Calculated properties

We ran HSE06-D3(BJ)//r²SCAN+rVV10 on a neutral N atom on Si's site in H-terminated Si(001)-(2×1) under +1.5% biaxial strain (2.44 nm² cell) (remark: r2SCAN+rVV10 missed its lab check; includes a rearrangement of the surface; the dopant has lost some of that site's bonds) and found that its segregation energy from the ninth atomic layer to the second atomic layer (negative if favourable) is -1.05 eV.
When a neutral Sb atom on Si's site in clean Si(001)-2×1, strained by +3.0% in its plane (2.51 nm² cell) is calculated with rev-vdW-DF2//r²SCAN+rVV10 (remark: r2SCAN+rVV10 missed its lab check; a bare dimer is flat rather than buckled in some state; on this stretched face a flat dimer may be lower; the reference has a trapped carrier, so it depends on that one's depth), the segregation energy from the ninth atomic layer to the second atomic layer (negative if favourable) is -0.46 eV, the segregation energy from the ninth atomic layer to the third atomic layer (between the dimer rows) (negative if favourable) is -0.35 eV, the segregation energy from the ninth atomic layer to the fourth atomic layer (between the dimer rows) (negative if favourable) is -0.28 eV, the segregation energy from the ninth atomic layer to the fourth atomic layer (under a dimer row) (negative if favourable) is -0.24 eV and the segregation energy from the ninth atomic layer to the sixth atomic layer (negative if favourable) is -0.12 eV.